MACE-MPA-0 (machine-learned potential) run on TlInCdGeSe4 (I222) (remark: doubtful: the cell and its end members may not have kept one structure) finished: alloy formation enthalpy from the I-42m parent compounds Tl2CdGeSe4 and In2CdGeSe4 = 0.519 meV atom⁻¹